Simulation summary

* La3AsS3 (space group P21/m), +1.6% uniaxial strain along [001], other dimensions held: MACE-MPA-0+D3(BJ) (machine-learned potential) energy relative to the unstrained cell 2.165 meV/atom, uniaxial stress, positive in tension 1.524 GPa
* La2STeH2 (space group P-3m1, no. 164), uniaxial strain ∥ [1-100]: +2%: PET-MAD-S 1.6+D3(BJ) (machine-learned potential) energy relative to the unstrained cell 2.772 meV/atom, uniaxial stress, positive in tension 2.165 GPa